Calculated properties

Q: What does DFT (PBE) give for orthorhombic VZrHf2N4 (space group #65)?
A: The calculated band gap is 0.00 eV.

Task: estimate the r2SCAN meta-GGA result for a neutral Mg vacancy in MgO (space group Fm-3m) (32-atom cell).
Answer: net spin moment of the cell 2 μB and largest spin moment on one atom 0.179 μB